DFT results

With LDA, we obtain for monoclinic ZrMoWO8 (Cc, #9) (remark: doubtful: it includes the strain energy of another functional's geometry) a mixing enthalpy with respect to C2/c ZrMo2O8 and C2/c ZrW2O8 of 3.821 meV per atom.